compound, space group, method, calculated energy band gap [eV]
rhombohedral Mg5Sn3Se8, R-3m, r2SCAN+rVV10, 0.7